At the r2SCAN level, AgF6LiTi (P-31c, no. 163) shows a volume of 13.2 Å³ per atom. According to r2SCAN, CdCeCu (P-62m, no. 189) has a resistivity times mean free path along worst axis of 21.3 ×10⁻¹⁶ Ω m² and a spin polarisation of current of -21 %. At the r2SCAN level, CsF12In3Tl2 (R-3m, no. 166) shows a mean electron mass of 0.72 electron masses. At the r²SCAN+U+rVV10 level, FePtCl6·6H2O (P-1) shows an energy of formation of -1.04 eV per atom.